crystal, system, functional, remark, result
underdense amorphous InGaZnO₄ of density 5.24 g/cm³, "O atom (bonded to 4 In at 2.16 to 2.23 Å), defect-free, melt-quenched sample 8", r²SCAN with semicore states, such values missed their lab check; a learned potential made the glass, C_Q(¹⁷O) 1.77 MHz
amorphous In-Ga oxide (In:Ga = 1:1), "O atom (bonded to 1 In and 2 Ga at 1.87 to 2.29 Å), defect-free, quenched sample 3", DFT-r2SCAN, such values missed their lab check; a learned potential made the glass, C_Q(¹⁷O) 5.42 MHz; η_Q 0.10
amorphous In-Ga-Zn oxide (In:Ga:Zn = 3:1:2), "O atom (bonded to 1 In and 2 Ga; 2.84 Å from the defect) at interstitial H (charge +1; as a hydroxyl; nearest metals Zn at 2.2 Å, Ga at 2.5 Å, In at 2.6 Å, In at 2.9 Å and In at 2.9 Å)", DFT-r2SCAN, such values missed their lab check; a learned potential made the glass, C_Q(¹⁷O) 5.30 MHz; η_Q 0.34